Simulation summary

K2Mg(SO4)2·6H2O in P21/c was studied in r2SCAN meta-GGA, where its formation energy equals -1.50 eV/atom. Experiment gives K2Mg(SO4)2·6H2O (P21/c) a formation enthalpy of -4538 kJ/mol for K2Mg(SO4)2(H2O)6 (monoclinic).
Within HSE06 hybrid DFT, Ni1 Pt3 in Pmmm is found to have a calculated band gap of 0.00 eV.
magnesium gallium sulfide (MgGa$_2$S$_4$) in P-42m was studied in r2SCAN meta-GGA, where its mean Bader charge (Mg) equals 1.68 e, its mean Bader charge (Ga) equals 1.33 e and its mean Bader charge (S) equals -1.08 e.
Te2 Tm1 in P4/nmm was studied in r²SCAN+rVV10, where its states at the Fermi level equals 0.15 per eV per atom.
Ag5 Al4 in P-1 was studied in r2SCAN meta-GGA, where its states at the Fermi level equals 0.19 per eV per atom.
S4 Ta1 Tc1 in Pm was studied in r²SCAN+rVV10 shifted to the HSE06 gap, where its refractive index at 589 nm (nearly perpendicular to the ab plane) equals 3.14, its refractive index at 589 nm (at 5° from a) equals 4.18 and its refractive index at 589 nm (along b) equals 5.03.
Within r²SCAN+U, Fe2 O9 Sn1 Sr3 in P-3m1 is found to have a plasma frequency of 1.61 eV, a rms Fermi velocity of 3.65 ×10⁵ m/s, a resistivity times mean free path of 77.4 ×10⁻¹⁶ Ω m², a lowest plasma frequency of 1.40 eV, a highest plasma frequency of 1.71 eV and a resistivity times mean free path along best axis of 70.0 ×10⁻¹⁶ Ω m².
CaPdGa3 in I4mm was studied in r2SCAN meta-GGA, where its resistivity times mean free path along worst axis equals 13.4 ×10⁻¹⁶ Ω m².